Simulation summary

Crystal, Space group, Functional, Remark, Result
magnesium metavanadate, Amm2, DFT (r2SCAN), signs depend on the cell's orientation, r51 Pockels coefficient 3.06 pm/V; r33 Pockels coefficient 0.51 pm/V; r42 Pockels coefficient -0.36 pm/V; r13 Pockels coefficient -0.06 pm/V; r23 Pockels coefficient 0.06 pm/V
CaAl2SiO6, Cc, DFT (r2SCAN), signs depend on the cell's orientation, r11 Pockels coefficient -1.44 pm/V; r13 Pockels coefficient -0.48 pm/V; r51 Pockels coefficient -0.34 pm/V; r62 Pockels coefficient 0.31 pm/V; r23 Pockels coefficient 0.23 pm/V; r31 Pockels coefficient -0.21 pm/V
zinc-blende gallium phosphide, F-43m, DFT (r2SCAN), signs depend on the cell's orientation, r41 Pockels coefficient -1.40 pm/V
Lu3Y13O24, C2, DFT (r2SCAN), signs depend on the cell's orientation, r12 Pockels coefficient 0.22 pm/V; r32 Pockels coefficient -0.15 pm/V; r61 Pockels coefficient 0.14 pm/V; r43 Pockels coefficient -0.12 pm/V; r22 Pockels coefficient 0.06 pm/V; r41 Pockels coefficient -0.03 pm/V
irarsite (IrAsS), P213, DFT (r2SCAN), signs depend on the cell's orientation, r41 Pockels coefficient 0.10 pm/V
ZnInAlS4, I-4, DFT (r2SCAN), signs depend on the cell's orientation, r41 Pockels coefficient -2.82 pm/V; r63 Pockels coefficient -2.34 pm/V; r51 Pockels coefficient -0.47 pm/V; r13 Pockels coefficient -0.43 pm/V
cesium tetrafluoroarsenate(III), P2_1, DFT (r2SCAN), signs depend on the cell's orientation, r22 Pockels coefficient -0.84 pm/V; r43 Pockels coefficient 0.71 pm/V; r12 Pockels coefficient 0.58 pm/V; r32 Pockels coefficient -0.50 pm/V; r41 Pockels coefficient -0.32 pm/V; r63 Pockels coefficient -0.31 pm/V
Ga2AlSb3, I-4m2, r2SCAN and r2SCAN+rVV10, signs depend on the cell's orientation, r13 Pockels coefficient -3.65 pm/V; r51 Pockels coefficient -3.64 pm/V
Ti3TeO8, P1, DFT (r2SCAN), signs depend on the cell's orientation, r22 Pockels coefficient 4.52 pm/V; r42 Pockels coefficient -2.65 pm/V; r31 Pockels coefficient -2.30 pm/V; r11 Pockels coefficient -2.22 pm/V; r41 Pockels coefficient -2.10 pm/V; r51 Pockels coefficient 2.10 pm/V
Ga5As3S3, Pmm2, DFT (r2SCAN), signs depend on the cell's orientation, r51 Pockels coefficient -2.14 pm/V; r23 Pockels coefficient 2.04 pm/V; r42 Pockels coefficient 2.00 pm/V; r13 Pockels coefficient -1.88 pm/V; r33 Pockels coefficient -0.15 pm/V
ScGaMoO6, P4_2nm, DFT (r2SCAN), signs depend on the cell's orientation, r33 Pockels coefficient 8.98 pm/V; r13 Pockels coefficient 1.78 pm/V; r51 Pockels coefficient -0.01 pm/V
h-yttrium indium oxide, -, DFT (r2SCAN), signs depend on the cell's orientation, r33 Pockels coefficient -1.28 pm/V; r51 Pockels coefficient 0.66 pm/V; r13 Pockels coefficient 0.12 pm/V